Computed values

Calculations on a short-circuited Ru(0001)/HfO₂(111)/Ru(0001) capacitor with a polar Pca2_1 film (6 cation planes thick, hcp Ru strained to fit the film, abrupt single-domain model, polarization counted from cubic fluorite, with 1/2 N added for each outermost cation at its top interface, polarized toward the top interface, at the interface that the polarization points toward) with r2SCAN+rVV10 (remark: not checked against measurements) yield an areal density of contacts from the film's N to the electrode's Ru of 13.4 per nm², a shortest length of contacts from the film's N to the electrode's Ru of 1.91 Å, a mean length of contacts from the film's N to the electrode's Ru of 2.01 Å, an areal density of contacts from the film's O to the electrode's Ru of 6.7 per nm², a shortest length of contacts from the film's O to the electrode's Ru of 2.19 Å and a mean length of contacts from the film's O to the electrode's Ru of 2.20 Å.